Computed values

formula; symmetry; functional; result; lab value
CaNiY; #63; r²SCAN; "density 3.82 g/cm³; energy above competing phases 23 meV/atom; cohesive energy 3.84 eV/atom; states at Fermi level 0.71 per eV per atom"; -
Bi2FeGaO6; #146; HSE; net moment 0.00 μB per atom; -
C1b CoMnSb(111) surface; -; r²SCAN; surface energy 1.37 J/m²; -
Sb2Si3O9; P63/m; r2SCAN+rVV10; bulk modulus 51 GPa; -
MnFeGa; Pnma; r²SCAN; bulk modulus 126 GPa; -
O5Sb2; #15; HSE; calculated band gap 2.33 eV; O5Sb2 (phase not stated): band gap = 3.0 eV (anodic passive film on the metal)
hexagonal Laves phase CaMg2; -; r²SCAN; calculated band gap 0.00 eV; -
La4Ni3Sn4; #146; linear response in r2SCAN; electron-phonon coupling λ in r2SCAN 0.93; -